{"compound": "HfSiC2", "space_group": "P63mc", "method": "PET-OMAD-S (machine-learned potential)", "shear modulus (Hill average) [GPa]": 56.16, "Young's modulus (Hill average) [GPa]": 151.3, "elastic constant C11 [GPa]": 270.6, "elastic constant C12 [GPa]": 107.8, "elastic constant C13 [GPa]": 103.0, "elastic constant C33 [GPa]": 320.1}
{"compound": "B2 MgSc", "space_group": "Pm-3m, #221", "system": "-2% [110] uniaxial strain", "method": "DFT-PBEsol", "density of states within about 0.2 eV of the Fermi level [states/eV per atom]": 1.243, "mean Fermi velocity [10⁵ m/s]": 2.930, "energy relative to the unstrained cell [meV/atom]": 1.451, "uniaxial stress, positive in tension [GPa]": -1.109}
{"compound": "delta-WC", "system": "[1-100], [11-20] shear strain component = +1.2%", "method": "DFT-PBEsol", "remark": "without LO-TO splitting", "top optical phonon [cm⁻¹]": 625}
{"compound": "PtNi3SiGe3", "space_group": "Pm, #6", "method": "SCAN", "remark": "doubtful: it includes the strain energy of another functional's geometry", "energy of formation [eV per atom]": -0.44}